compound & symmetry & system & method & remark & result \\
\hline
SbB5N6 & P3m1 & - & DFT (LDA) & doubtful: it includes the strain energy of another functional's geometry & formation energy per atom -0.74 eV/atom \\
In1 O3 Sc1 & C2/m & pressure: 2.5 GPa & DFT-PBEsol & - & volume 12.4 Å^3/atom \\
Ge1 O6 Ti2 & C2 & - & DFT-PBEsol & - & ⟨d$_{NN}$⟩ 1.771 Å; unit cell dimension b 5.596 Å; mean distance d$_{avg}$ of the 4 nearest atoms from the Ti site 1.809 Å \\
MgZnSe2 & P4/mmm & +6.75% shear strain between [110] and [001] & WC & doubtful & density of states within about 0.2 eV of the Fermi energy 0.147 states/eV per atom \\